Simulation summary

Within HSE06 hybrid DFT, Li₂ZnNi₂TiO₆ in C2/m is found to have a calculated direct gap Eg^dir of 4.22 eV.